## SiGe₂C in P4̄m2
PBEsol results
density of states within about 0.4 eV of the Fermi level: 0.086 states/eV per atom

## MnFePtCo(110) in P4mm, 8.2 Å thick
LDA results
net moment: 2.2 μB/atom